DFT results

Task: estimate the r2SCAN on HSE06 geometries result for Fe at the Ga position next to Ge at the Ga position in wurtzite gallium nitride (charge +1, spin 5/2, about Cs symmetry, nucleus: Ga with 4 N at 1.94 to 1.95 Å, 3.18 Å from the atom with the most spin, mean of 2 alike) (remark: the sign means little, as η is near 1).
Answer: ⁶⁹Ga quadrupole coupling constant 3.66 MHz

Q: What does r2SCAN on HSE06 geometries give for Ge at the Ga position next to N at the O position in beta-gallium oxide (C2/m) (charge +1, spin 1/2, on the Ga site with 4 O at a mean 1.84 Å and the O site with 3 Ga at a mean 1.87 Å, about C1 symmetry, nucleus: Ga with 5 O at 1.94 to 2.09 Å and 1 N at 2.01 Å, 2.01 Å from the atom with the most spin)?
A: The ⁶⁹Ga quadrupole coupling constant is 15.0 MHz and the spin density integrated over the atom's Voronoi cell is -0.007 electrons.

Q: What does DFT-HSE06 give for Ga on Zr's site next to Ge on Zr's site in monoclinic ZrO2 (P21/c) (charge 0, spin 1/2, about C1 symmetry, nucleus: Ga with 4 O at 1.89 to 1.94 Å, part of the defect, 2.46 Å from the atom with the most spin) (remark: a lower, rearranged state exists)?
A: The ⁶⁹Ga quadrupole coupling constant is 32.3 MHz, the EFG asymmetry parameter η is 0.39, the spin density integrated over the atom's Voronoi cell is -0.010 electrons, the s contribution to the site's PAW-sphere spin magnetisation is -0.004 electrons, the PAW-sphere p spin population of the atom is -0.007 electrons and the integrated d spin density inside the atomic PAW sphere is -0.001 electrons.